First-principles data

* SnGeTe₃, substitutional Al impurity at the Ge site in a sheet, substitution level 1/6: r2SCAN+SOC (remark: doubtful: the average over energy may be far from the value at the Fermi level itself, and can even change the other way) electronic density of states near the Fermi level (within about 0.4 eV) 0.376 states/eV per atom
* Nb₃S₄ [No. 176], substitutional As impurity at the Nb site, substitution level 1/12: r²SCAN lattice parameter along the a axis 9.663 Å, unit cell dimension c 3.394 Å, mean dopant–neighbour distance over the 8 closest atoms 2.767 Å, change in average atomic volume 1.171 %
* Nb2WMoSe8 [P-6m2], neutral W-on-Se antisite (site 3 of 4), 36-atom cell, from the pure elements: HSE06+D3(BJ) (remark: doubtful: it includes the strain energy of another functional's geometry) ΔEf 5.12 eV
* (100) Mg₂ScZn surface [No. 139], film thickness 6.8 Å: r²SCAN electronic density of states near the Fermi level (within about 0.2 eV) 0.818 states/eV per atom
* (110) W₅As₄ surface [No. 87], film thickness 6.8 Å: PBEsol surface energy 1.31 J m-2
* (0001) Co₃Ga₂Al₂ surface [No. 166], film thickness 19.2 Å: r²SCAN workfunction 4.93 eV
* Hf₂Pt₂GaBi, (110)-oriented slab, t ≈ 9 Å, outermost Bi atoms replaced with Sb: PBEsol mean nearest-neighbour (NN) spacing 2.614 Å, height difference Δz between the highest and lowest atoms 7.098 Å, first-neighbor distance from a substitutional site to the film's host atoms 2.802 Å
* HfWN [No. 156]: r²SCAN heat of formation -0.72 eV atom⁻¹
* (112̄0) BaPdAg₂ surface [No. 166], film thickness 9.3 Å: LDA electronic density of states near the Fermi level (within about 0.2 eV) 0.480 states/eV per atom
* Sr₂CaNbO₆ [No. 14]: HSE03 electronic density of states near the Fermi level (within about 0.4 eV) 0.751 states/eV per atom
* TiNb₂Cu [No. 99], neutral interstitial H, 32-atom supercell, referenced to the pure elements: OFR2 (remark: doubtful: it includes the strain energy of another functional's geometry) ΔEf -0.48 eV
* CaRu₄Sn₆ [No. 121]: PET-OMAD-S (machine-learned potential) bulk modulus B 121 GPa
* Ge₂Si₁₃C [No. 8], substitutional Sn impurity at the Si site (site 13 of 13), substitution level 1/39: HSE06 (remark: doubtful: it includes the strain energy of another functional's geometry) substitutional energy 0.63 eV
* SnCl2 [C2/m], sheet, 1 layer: r2SCAN+rVV10 orientationally averaged effective hole mass (harmonic average) 2.162 m_0
* 1T-PdTe₂, substitutional Ga impurity at the Pd site, substitution level 1/9: AM05 electronic density of states near the Fermi level (within about 0.4 eV) 0.485 states/eV per atom
* (001) χ-Fe₅C₂ surface, film thickness 7.3 Å: HSE06 (remark: doubtful) workfunction 4.13 eV